Calculated properties

Task: estimate the HSE06 result for BaAg2SiTe2Se2 [C2].
Answer: calculated VBM–CBM gap 0.81 eV

Task: estimate the HSE06 result for Na3Er2PuS6 [C2/m] (remark: 4f levels left out).
Answer: calculated VBM–CBM gap 2.72 eV

Task: estimate the HSE06 result for In3UI2Cl6 [C2/m].
Answer: calculated VBM–CBM gap 0.60 eV

Q: What does HSE06 give for La7ZnCl12 [R-3] (remark: HSE06 closes the semilocal gap, though in our runs on magnetic salts it nearly always widened so narrow a gap, so its electrons may have settled in another state)?
A: The calculated VBM–CBM gap is 0.00 eV.